HSE06 gives Ta2W (P4/nmm) a volume of 17.3 Å³ per atom.